{"compound": "MoNi4Ru", "space_group": "C2/m", "method": "r2SCAN", "absolute value of eQV_zz/h at the ruthenium nucleus [MHz]": 22.2, "highest zero-field quadrupole resonance frequency of the Ru nuclei [MHz]": 6.19}
{"compound": "Cl6Ge2KNa", "space_group": "C2/c", "method": "r2SCAN+rVV10", "absolute value of eQV_zz/h at the sodium nucleus [MHz]": 1.69, "highest zero-field quadrupole resonance frequency of the Na nuclei [MHz]": 0.944, "EFG Vzz (Ge) [×10²¹ V/m²]": -10.8, "EFG asymmetry parameter η at the Ge site": 0.34, "absolute value of eQV_zz/h at the germanium nucleus [MHz]": 51.3, "highest zero-field quadrupole resonance frequency of the Ge nuclei [MHz]": 8.47}
{"compound": "ScRuB2", "space_group": "Pnma", "method": "r2SCAN", "absolute value of eQV_zz/h at the ruthenium nucleus [MHz]": 66.1, "highest zero-field quadrupole resonance frequency of the Ru nuclei [MHz]": 18.4, "EFG Vzz (B) [×10²¹ V/m²]": -0.45, "EFG asymmetry parameter η at the B site": 0.82, "absolute value of eQV_zz/h at the boron nucleus [MHz]": 0.444, "highest zero-field quadrupole resonance frequency of the B nuclei [MHz]": 0.246}
{"compound": "lanthanum copper hydride (LaCuH4)", "space_group": "P2_1/m", "method": "r2SCAN", "absolute value of eQV_zz/h at the copper nucleus [MHz]": 14.0, "highest zero-field quadrupole resonance frequency of the Cu nuclei [MHz]": 7.26}